Calculated properties

KCuCoBr5 in C2/c | r²SCAN+U+rVV10 | ΔE_hull 44 meV per atom | calculated density 4.08 g/cm³
calcium iridium oxide Ca2Ir3O8 in R-3m | DFT-r2SCAN | bare plasma frequency ωpl 1.03 eV | vF,rms 1.61 ×10⁵ m/s | product of resistivity and mean free path 82.1 ×10⁻¹⁶ Ω m² | lowest Drude plasma frequency 0.32 eV | highest plasma frequency ωp in any direction 1.24 eV | ρ × λ (best axis) 58.2 ×10⁻¹⁶ Ω m²